Computed values

* Ru-site Al at the commensurate RuAl(110)/TiN(111) heterointerface, N-terminated on the TiN side, antisite replacing Ru, d = 0.6 Å from the interface plane, antisite density 1/1.64 nm⁻², coincidence cell 13:21, twist 11.3°, ε(TiN) = 1.7%, -1.2%: r2SCAN (remark: not checked against measurements; an idealized interface, with no sites tried inside the TiN) segregation energy relative to a substitutional site in bulk RuAl (negative = favorable segregation) -1.03 eV
* Ni-for-Al substitution at the metastable form of the commensurate interface of RuAl(110) with O-terminated low-quartz SiO2(0001), one solute atom per 1.26 nm², with SiO2 strained 1.1% and -1% to fit a 10:6 surface-cell match at 0° rotation: PBEsol (remark: not checked against measurements; an idealized interface, with no sites tried inside the SiO2; the partner has distorted; the clean interface may be only metastable; the interface was relaxed in a higher electronic state) minimum segregation energy over all sites, relative to a substitutional site in bulk RuAl (negative if bound) -0.30 eV